First-principles data

We ran r²SCAN on face-centered cubic vanadium metal and found that its near-Fermi-level density of states (DOS, window half-width ≈ 0.2 eV) is 1.515 states/eV per atom, its average electron speed at the Fermi level is 3.634 10⁵ m/s and its structural energy difference ΔE relative to the bcc phase is 236.3 meV per atom.